Simulation summary

crystal	symmetry	case	functional	remark	result
Sr₄Nb₂O₉	P6₃/m, #176	(0001) facet	r²SCAN	may be polar	surface energy 1.51 J/m²
CaMgFe₂Ti₄O₁₂	Immm, #71	-	r2SCAN+U	-	shear modulus 118 GPa; Young's modulus 299 GPa